At the r²SCAN + transition-state theory with r²SCAN vibrations level, a V_Ir center in iridium monosilicide (Pnma) (remark: this method missed its lab check on diffusion in compounds; the perfect crystal would probably distort at 0 K; a lower path may exist; the crystal distorts easily, so it may depend on the cell; an unusually small prefactor, for which the harmonic approximation is untested) shows a log10 of the defect's own diffusion coefficient in cm²/s at 300 °C (along c) of -30.0.
At the PBEsol + transition-state theory with r²SCAN vibrations level, the Si atom adsorbed on the Si-terminated C49-TiSi2(010) surface (most stable bulk-truncated termination) (remark: the same calculation in r2SCAN missed its lab check on pure metals' adatoms; this ideal face wouldn't be stable in equilibrium) shows a log10 of the defect's own diffusion coefficient in cm²/s at 300 °C (across [100]) of -11.5.
At the PBEsol + transition-state theory with r²SCAN vibrations level, the Hf adatom on Al/Hf-terminated CrB-type HfAl(001) (ideal cut) (remark: the same calculation in r2SCAN missed its lab check on pure metals' adatoms; its lowest form is Hf on Al's site plus Al adatom; a lower path may exist; this ideal face wouldn't be stable in equilibrium) shows a log10 of the defect's own diffusion coefficient in cm²/s at 300 °C (across [100]) of -21.6.
At the r²SCAN + transition-state theory with r²SCAN vibrations level, Rh di-vacancy in metallic rhodium (Fm-3m) (remark: this method missed its lab check on diffusion in compounds, but not in pure metals) shows a log10 of the defect's own diffusion coefficient in cm²/s at 300 °C of -11.1.